When the reaction [CHO2]* + Hf(NMe2)4 → NMe2* + [CHO2]Hf(NMe2)3 (Hf(NMe2)4 = tetrakis(dimethylamido)hafnium) at a full inhibitor layer of HCOOH (bound by HCOOH + NH2* → CHO2* + NH3; 4.3 per nm²), less one molecule per cell, on amorphous Si3N4 with 4.3 NH2 and 4.3 NH per nm² (1.16 nm² cell, gas at 10 Pa) is calculated with transition-state theory on optB88-vdW//r2SCAN+rVV10 (remark: not checked against measurements; an unconfirmed saddle; its edge-sharing tetrahedra may be unusually reactive; one patch of a glass that a learned potential made; the slab has a lower form; with estimated vibrations), the log10 of the rate constant of the reaction from the adsorbed state in s⁻¹ (250 °C) is 3.0.

We ran ωB97M-V//r2SCAN+rVV10 on the reaction Zr(acac)2* + F* + Hacac(g) → Zr(acac)3* + HF(g) at a top Zr atom (originally bonded to 6 F) on beta-ZrF₄ (1̄11) (cell area 1.80 nm²) (remark: not checked against measurements) and found that its reaction energy of the ligand's uptake is -0.09 eV.

When the reaction N-H* + MoF6 → N-MoF5* + HF on AlN(0001) with 0.75 ML NH₂ + 0.25 ML NH₃ on the surface Al atoms (supercell area of 1.00 nm²) is calculated with HSE06-D3(BJ)//r2SCAN+rVV10 (remark: r2SCAN+rVV10 missed its lab check on barriers; a lower path may exist; a proton moves first, over the path's highest saddle; the polar slab has an unscreened field), the transition-state energy of a proton's move on adsorption (relative to the separated reactants) is 0.18 eV.

We ran LAK + Boltzmann transport with a constant mean free path on Au2Ga [Cmc21] (r2SCAN structure, axes a < c < b) (remark: the same calculation in r2SCAN missed its lab check) and found that its apparent carrier density from the size of the mean Hall coefficient at 295 K is 1.87 ×10²² cm⁻³ and its Hall mobility at 295 K per nm of mean free path is 1.34 cm²/(V s).

When gaseous InMe(iPr) (name: isopropyl(methyl)indium) is calculated with ωB97M-V//ωB97X-D3(BJ), the In 5p share of the extra electron's orbital in the relaxed anion is 38 %, the In 5s share of the extra electron's orbital in the relaxed anion is 27 %, the C 2p share of the extra electron's orbital in the relaxed anion is 20 %, the H 1s share of the extra electron's orbital in the relaxed anion is 5 %, the share of the extra electron's orbital in the relaxed anion that lies outside the free atoms' occupied shells is 5 % and the root-mean-square radius of the extra electron's orbital in the relaxed anion is 2.3 Å.

We ran RPBE//rev-vdW-DF2 on (CH3)2NNH2 adsorbed on Mo(110) (remark: the same calculation in rev-vdW-DF2 missed its lab check) and found that its adsorption energy (negative if bound) is -0.61 eV and its formation energy (against CH4(g), NH3(g) and H2(g)) is 3.30 eV.

We ran r2SCAN meta-GGA on O-doped GaN (P63mc, 2.08% of N sites substituted, 9.2×10²⁰ cm⁻³) (neutral dopants in a periodic supercell, undoped r2SCAN lattice parameters, without SOC) (remark: not checked against measurements) and found that its Fermi level above the conduction band edge is 1.139 eV.

We ran RPBE//r2SCAN+rVV10 on the reaction HCl(g) → HCl(surface, split or whole) on surface obtained by adsorbing 7.7 HCl per nm² on bare a-InGaZnO₄ (cell area 1.16 nm²) (remark: not checked against measurements; a rebuilt layer, which a real surface needn't reach; one patch of a glass that a learned potential made) and found that its mean reaction energy (from zero up to this coverage) is -1.13 eV and its mean reaction energy (from 6.0 per nm² up to this coverage) is -0.82 eV.